When the reaction Ru(tmm)(CO)3 → RuC7H6O3* (in which the surface's O-H bond parts; Ru(tmm)(CO)3 = tricarbonyl(trimethylenemethane)ruthenium) at a full inhibitor layer of (dimethylamino)trimethylsilane (bound by SiMe3(NMe2) + H* → SiC3H9* + C2H7N; 3.1 per nm²), less one molecule per cell, on OH-covered m-HfO2(-111) (terminal hydroxyls: 2.3 nm⁻², bridging hydroxyls: 2.3 nm⁻²) (supercell area of 1.31 nm²) is calculated with HSE06-D3(BJ)//r2SCAN+rVV10 (remark: not checked against measurements; the reference layer relaxed to a lower form), the saddle-point energy relative to the isolated reactants is 0.33 eV, the activation barrier from the adsorbed state is 0.94 eV, the E_TS(inhibited) − E_TS(uninhibited), each at its best site is 0.50 eV and the ΔE_r for forming the adsorbed products from the non-interacting reactants is -0.63 eV.
We ran rev-vdW-DF2//r2SCAN+rVV10 on the reaction Hf(MeCp)2Me2 → C14H19Hf* + H* (by C-H scission; Hf(MeCp)2Me2 = dimethylbis(methylcyclopentadienyl)hafnium) on clean Ru(0001) surface (supercell area of 1.57 nm²) (remark: r2SCAN+rVV10 missed its lab check on barriers; a higher saddle may lie on the way; a lower path may exist) and found that its saddle-point energy relative to the isolated reactants is -2.10 eV.
When the reaction Hf(NMe2)4 → Hf(NMe2)3* + NMe2* (Hf(NMe2)4 = tetrakis(dimethylamido)hafnium) at a full inhibitor layer of butanethiol (bound by BuSH → C4H9S* + ½ H2; 6.1 per nm²), less one molecule per cell, on clean W(110) surface (supercell area of 1.48 nm²) is calculated with r2SCAN+rVV10 (remark: not checked against measurements; from a constrained structure, not a true saddle; the reference layer relaxed to a lower form), the saddle-point energy relative to the isolated reactants is 4.89 eV, the activation barrier from the adsorbed state is 5.55 eV and the E_TS(inhibited) − E_TS(uninhibited), each at its best site is 8.47 eV.
When the reaction MoCl5 → MoCl4* + Cl* at a full inhibitor layer of CF3C2H4SH (bound by CF3C2H4SH → C3H4SF3* + ½ H2; 5.6 per nm²) on clean (100)-oriented TiN surface (supercell area of 1.78 nm²) is calculated with r2SCAN+rVV10 (remark: not checked against measurements; the top may be a constrained point on the way into the layer), the saddle-point energy relative to the isolated reactants is 4.27 eV and the E_TS(inhibited) − E_TS(uninhibited), each at its best site is 9.90 eV.
We ran rev-vdW-DF2//r2SCAN+rVV10 on the reaction [C4H9S]* + CoCp(CO)2 → [C4H9S]Co(C5H5)(CO)* + CO (CoCp(CO)2 = dicarbonyl(cyclopentadienyl)cobalt) at a full inhibitor layer of butanethiol (bound by BuSH → C4H9S* + ½ H2; 6.1 per nm²), less one molecule per cell, on clean Cu(111) surface (supercell area of 1.48 nm²) (remark: not checked against measurements; the top may be a constrained point on the way into the layer) and found that its saddle-point energy relative to the isolated reactants is 1.83 eV and its activation barrier from the adsorbed state is 2.24 eV.